Computed values

| Crystal | Symmetry | Case | Method | Result |
|---|---|---|---|---|
| Cs4RbCuSb2 | R-3m | +2% uniaxial strain along [1-100] | HSE06 hybrid DFT | lattice parameter along the a axis 6.555 angstrom; c-axis lattice parameter 29.67 angstrom; ρ_calc 4.250 g/cc; average nearest-neighbour interatomic distance 3.360 angstrom; minimum first-shell distance around Sb 2.521 angstrom; longest Sb bond length in the first coordination shell 2.521 angstrom |
| CrW4NbN6 | P-6m2 | ferromagnetic | r2SCAN meta-GGA | D(E) averaged from about 0.4 eV below to about 0.4 eV above EF 0.450 states/eV per atom; spin polarization near EF 3.45 %; largest atomic spin magnetic moment 3.022 Bohr magnetons |